First-principles data

According to optB86b-vdW on r²SCAN geometries, Sn migration by the interstitial mechanism in NbB2 (P6/mmm) (remark: not checked against measurements) has a migration barrier within the (001) plane of 2.19 eV, an upper bound on the migration barrier for three-dimensional diffusion of 4.65 eV, a transition-state solution energy of Sn, highest saddle, vs. elemental bulk Sn of 14.80 eV, a true interstitial energy above the ground-state configuration on a host lattice site of 0.70 eV and a migration barrier for purely interstitial diffusion, without occupying a host lattice site of 4.02 eV.

According to DFT (r2SCAN), Ti_{i} migration in cubic nickel disilicide (Fm-3m, #225) (remark: not checked against measurements; a lower path may be missing) has an Em (3D) of 4.97 eV and a transition-state solution energy of Ti, highest saddle, vs. elemental bulk Ti of 4.57 eV.

At the RPBE on r²SCAN geometries level, vacancy-mediated Ir diffusion in cubic titanium nitride (Fm-3m, #225) (substitutional on the Ti site, paired with V_Ti) (remark: not checked against measurements; activation energies built on it missed their lab check) shows an Em (3D) of 3.44 eV and a highest saddle-point energy for solute jumps, relative to the most stable solute–vacancy pair of 1.57 eV.

According to optB86b-vdW on r²SCAN geometries, vacancy-mediated vanadium diffusion in cubic ScAl (Pm-3m, #221) (substitutional on the Al site, paired with V_Al) (remark: not checked against measurements; the whole cell distorts, so it may depend on the cell's size; an upper bound; activation energies built on it missed their lab check) has an Em (3D) of 2.61 eV and a highest saddle-point energy for solute jumps, relative to the most stable solute–vacancy pair of 1.87 eV.

According to optB86b-vdW on r²SCAN geometries, Re migration by the interstitial mechanism in Ta4N3 (I4/mmm) (vacancy-ordered rock-salt structure) (remark: not checked against measurements) has an Em (3D) of 2.76 eV and a transition-state solution energy of Re, highest saddle, vs. elemental bulk Re of 10.75 eV.

According to PBEsol on r²SCAN geometries, Y migration by the vacancy mechanism in HfB2 (P6/mmm) (on Hf's site, paired with a vacancy of Hf) (remark: not checked against measurements; activation energies built on it missed their lab check) has a migration barrier within the (001) plane of 6.61 eV, an upper bound on the migration barrier for three-dimensional diffusion of 9.56 eV and a highest saddle-point energy for solute jumps, relative to the most stable solute–vacancy pair of 5.31 eV.

At the DFT (r2SCAN) level, Ga_{i} migration in zinc blende ZnS (path: the lowest for long-range travel, charge +3) (remark: not checked against measurements) shows an activation energy for migration of 2.05 eV.

According to RPBE on r²SCAN geometries, vacancy-mediated Sb diffusion in tetragonal TiTaN2 (I41/amd, #141) (ordered compound, not a random alloy, X_N–V_N pair (X = migrating atom)) (remark: not checked against measurements; activation energies built on it missed their lab check) has an Em (3D) of 2.50 eV and a highest saddle-point energy for solute jumps, relative to the most stable solute–vacancy pair of 1.46 eV.

At the DFT (r2SCAN) level, diffusion of the pair of substitutional Cu and a vacancy on Si sites along the Σ11 (113)[1-10] symmetric tilt grain boundary in fluorite CoSi2 (remark: not checked against measurements; a path might leave an antisite behind; a lower path may exist) shows a diffusion barrier along [1-10] of 2.08 eV, a lowest activation energy for migration along the boundary minus that in the bulk of 0.27 eV and a migration barrier in the easiest direction minus the bulk's, plus the segregation energy of -2.75 eV.

According to PBEsol on r²SCAN geometries, vacancy-mediated Y diffusion in tetragonal Ti2CN (I41/amd, #141) (ordered compound, not a random alloy, X_Ti–V_Ti pair (X = migrating atom)) (remark: not checked against measurements; activation energies built on it missed their lab check) has an Em (3D) of 4.46 eV and a highest saddle-point energy for solute jumps, relative to the most stable solute–vacancy pair of 4.19 eV.

At the DFT (r2SCAN) level, diffusion of the pair of substitutional Mg and a vacancy on Si sites along the (011) twin boundary in C54 TiSi2 (with a the shortest axis and c the longest) (remark: not checked against measurements) shows a diffusion barrier along [100] of 1.64 eV, a diffusion barrier along [01-1] of 1.58 eV, a lowest activation energy for migration along the boundary minus that in the bulk of 0.48 eV and a migration barrier in the easiest direction minus the bulk's, plus the segregation energy of -0.19 eV.

At the RPBE on r²SCAN geometries level, vacancy-mediated Ge diffusion in cubic hafnium carbide (Fm-3m, #225) (substitutional on the Hf site, paired with V_Hf) (remark: not checked against measurements; activation energies built on it missed their lab check) shows an Em (3D) of 5.17 eV and a highest saddle-point energy for solute jumps, relative to the most stable solute–vacancy pair of 2.04 eV.

At the optB86b-vdW on r²SCAN geometries level, Sn_{i} migration in orthorhombic zirconium disilicide (Cmcm, #63) (cell edges c, a, b in order of increasing length) (remark: not checked against measurements) shows a migration barrier within the (010) plane of 1.99 eV, an Em (3D) of 2.77 eV and a transition-state solution energy of Sn, highest saddle, vs. elemental bulk Sn of 5.91 eV.

At the DFT (r2SCAN) level, Sb_{i} migration in cubic tantalum carbide (Fm-3m, #225) (remark: not checked against measurements) shows an Em (3D) of 4.29 eV, a transition-state solution energy of Sb, highest saddle, vs. elemental bulk Sb of 17.65 eV, a true interstitial energy above the ground-state configuration on a host lattice site of 3.17 eV and a migration barrier for purely interstitial diffusion, without occupying a host lattice site of 1.23 eV.

According to optB86b-vdW on r²SCAN geometries, Ni_{i} migration in hexagonal molybdenum monocarbide (P-6m2, #187) (remark: not checked against measurements) has a migration barrier within the (001) plane of 2.53 eV, an upper bound on the migration barrier for three-dimensional diffusion of 4.49 eV and a transition-state solution energy of Ni, highest saddle, vs. elemental bulk Ni of 7.49 eV.

At the RPBE on r²SCAN geometries level, vacancy-mediated Nb diffusion in hexagonal rhenium (P63/mmc, #194) (substitutional on the Re site, paired with V_Re) (remark: not checked against measurements) shows a migration barrier within the (001) plane of 1.60 eV, an upper bound on the migration barrier for three-dimensional diffusion of 1.77 eV, a highest saddle-point energy for solute jumps, relative to the most stable solute–vacancy pair of 0.27 eV and a solute–vacancy binding enthalpy at 0 K (positive when the pair is bound) of 0.32 eV.

According to optB86b-vdW on r²SCAN geometries, vacancy-mediated Sb diffusion in trigonal tantalum hemicarbide (P-3m1, #164) (substitutional on the Ta site, paired with V_Ta) (remark: not checked against measurements; activation energies built on it missed their lab check) has a migration barrier within the (001) plane of 4.96 eV, an upper bound on the migration barrier for three-dimensional diffusion of 6.61 eV and a highest saddle-point energy for solute jumps, relative to the most stable solute–vacancy pair of 4.96 eV.

According to optB86b-vdW on r²SCAN geometries, vacancy-mediated Re diffusion in trigonal ditungsten carbide (P-31m, #162) (substitutional on the W site, paired with V_W) (remark: not checked against measurements; activation energies built on it missed their lab check) has a diffusion barrier along [001] of 2.69 eV, an upper bound on the migration barrier for three-dimensional diffusion of 2.99 eV and a highest saddle-point energy for solute jumps, relative to the most stable solute–vacancy pair of 2.68 eV.

At the PBEsol on r²SCAN geometries level, Cd_{i} migration in hexagonal tantalum nitride (P-62m, #189) (remark: not checked against measurements) shows a diffusion barrier along [001] of 2.60 eV, an Em (3D) of 3.01 eV, a true interstitial energy above the ground-state configuration on a host lattice site of 0.13 eV and a migration barrier for purely interstitial diffusion, without occupying a host lattice site of 2.47 eV.

According to DFT (r2SCAN), Si migration by the vacancy mechanism in MoP (P-6m2) (on P's site, paired with a vacancy of P) (remark: not checked against measurements; activation energies built on it missed their lab check) has a migration barrier within the (001) plane of 1.96 eV, an upper bound on the migration barrier for three-dimensional diffusion of 4.25 eV and a highest saddle-point energy for solute jumps, relative to the most stable solute–vacancy pair of 1.56 eV.

At the DFT (r2SCAN) level, Re migration by the interstitial mechanism in NbC (Fm-3m) (remark: not checked against measurements) shows an Em (3D) of 0.81 eV and a transition-state solution energy of Re, highest saddle, vs. elemental bulk Re of 9.93 eV.

According to PBEsol on r²SCAN geometries, Si vacancy hopping in hexagonal niobium disilicide (P6222, #180) (diffusion of the material's own atoms) (remark: not checked against measurements; activation energies built on it missed their lab check) has a migration barrier within the (001) plane of 0.68 eV and an upper bound on the migration barrier for three-dimensional diffusion of 0.83 eV.

At the PBEsol on r²SCAN geometries level, Ir_{i} migration in hexagonal titanium (P63/mmc, #194) (remark: not checked against measurements; activation energies built on it missed their lab check) shows an Em (3D) of 0.32 eV.

At the DFT (r2SCAN) level, vacancy-mediated Mo diffusion in cubic platinum dialuminide (Fm-3m, #225) (substitutional on the Al site, paired with V_Al) (remark: not checked against measurements; activation energies built on it missed their lab check) shows an Em (3D) of 1.46 eV and a highest saddle-point energy for solute jumps, relative to the most stable solute–vacancy pair of 1.46 eV.

According to DFT-PBEsol, diffusion of the pair of substitutional W and a vacancy on Al sites along the Σ5 (310)[001] symmetric tilt grain boundary in CsCl-type RhAl (remark: not checked against measurements) has a diffusion barrier along [1-30] of 4.51 eV.

At the optB86b-vdW on r²SCAN geometries level, Cd_{i} migration in hexagonal Ti2AlN (P63/mmc, #194) (remark: not checked against measurements) shows a migration barrier within the (001) plane of 0.28 eV, an upper bound on the migration barrier for three-dimensional diffusion of 10.80 eV and a transition-state solution energy of Cd, highest saddle, vs. elemental bulk Cd of 3.24 eV.

According to DFT (r2SCAN), Na_{i} migration in trigonal diniobium nitride (P-31m, #162) (remark: not checked against measurements) has a migration barrier within the (001) plane of 0.51 eV, an Em (3D) of 0.99 eV and a transition-state solution energy of Na, highest saddle, vs. elemental bulk Na of 8.16 eV.

According to DFT (r2SCAN), diffusion of the pair of substitutional Ta and a vacancy on Al sites in bulk L12 Al3Sc (remark: not checked against measurements) has a diffusion barrier of 1.56 eV.

According to hybrid DFT (HSE06), diffusion of the Mg_{B}-V_{B} complex in cubic boron nitride (F-43m, #216) (path: the lowest for long-range travel, charge -4) (remark: the pair may not be bound; not checked against measurements) has an activation energy for migration of 3.21 eV, a volume of migration, defined as +∂Em/∂p of 0.5 Å^3, a rate of change of the diffusion barrier with equibiaxial tensile strain in the (001) plane, lowest value over orientations of -141 meV/%, a biaxial strain sensitivity of the activation energy for migration, (001) plane, tension positive, signed maximum over orientations of 171 meV/%, a lower limit over orientations of the slope of hopping barrier versus tensile strain, uniaxial loading along [110] of -130 meV/% and a (∂Em/∂ε)_max over orientations, uniaxial stress along [110], tension positive of 99 meV/%.

According to optB86b-vdW on r²SCAN geometries, Na_{i} migration in cubic trimolybdenum silicide (Pm-3n, #223) (remark: not checked against measurements) has an Em (3D) of 0.53 eV and a transition-state solution energy of Na, highest saddle, vs. elemental bulk Na of 9.82 eV.

At the DFT-PBEsol level, Zn_{i} migration in anatase titanium dioxide (I41/amd, #141) (path: the lowest for long-range travel, charge +2) (remark: not checked against measurements) shows an activation energy for migration of 0.59 eV, a volume of migration, defined as +∂Em/∂p of 2.4 Å^3, a strain derivative of the migration barrier for biaxial strain in the (001) plane (tensile positive) of 59 meV/%, a lower limit over orientations of the slope of hopping barrier versus tensile strain, uniaxial loading along [100] of -49 meV/% and a (∂Em/∂ε)_max over orientations, uniaxial stress along [100], tension positive of 98 meV/%.

According to optB86b-vdW on r²SCAN geometries, Au_{i} migration in trigonal divanadium nitride (P-31m, #162) (remark: not checked against measurements) has a migration barrier within the (001) plane of 2.22 eV, an Em (3D) of 3.07 eV and a transition-state solution energy of Au, highest saddle, vs. elemental bulk Au of 8.20 eV.